[PET-OMat-S (machine-learned potential)] Mn-Co-Ni compound MnCo₄Ni₄ (space group I4/mmm), (100) face, thickness t = 7.4 Å: specific surface energy = 2.44 J/m²
[PBEsol] Eu2O2S (space group P-3m1), (10-11) surface, 5.9 Å film: specific surface energy = 1.32 J/m²
[LDA] Ge₃O₄ (space group Pbam), (010) face, thickness t = 12.5 Å (remark: doubtful: it includes the strain energy of another functional's geometry): specific surface energy = 0.52 J/m²
[MACE-MPA-0 (machine-learned potential)] Ba-Sr-Ni compound Ba₆Sr₈Ni (space group R-3), (0001) face, thickness t = 13.9 Å: specific surface energy = 0.24 J/m²
[PBEsol] palladium(II) selenide (PdSe) (space group R3m), (11-20) face, thickness t = 5.3 Å: specific surface energy = 0.60 J/m²
[SOGGA] Sr-Sn compound Sr₂Sn (space group Pnma), (001) face, thickness t = 20.0 Å (remark: doubtful: it includes the strain energy of another functional's geometry): specific surface energy = 0.59 J/m²
[HSE06] iridium aluminum fluoride (IrAlF₆) (space group R-3), (10-10) face, thickness t = 4.3 Å: specific surface energy = 0.73 J/m²
[PBEsol] YSc4N5 (space group C2/m), (100) surface, 9.3 Å film: specific surface energy = 3.05 J/m²
[HSE06] Zr-Ir-Au-Al compound Zr₃Ir₂AuAl₃ (space group P-62m), (10-10) face, thickness t = 12.6 Å (remark: doubtful: it includes the strain energy of another functional's geometry): specific surface energy = 2.28 J/m²
[MEAM (force field)] CoPt2 (space group I41/amd), (001) surface, 5.7 Å film: specific surface energy = 2.26 J/m²
[vdW-DF-cx] CoNi2Al4 (space group R-3m), (0001) surface, 12.9 Å film (remark: doubtful: it includes the strain energy of another functional's geometry): specific surface energy = 1.97 J/m²
[HISS] Ca₃CuN₂O (space group P4/mmm), (110) face, thickness t = 7.4 Å (remark: doubtful: it includes the strain energy of another functional's geometry): specific surface energy = 0.64 J/m²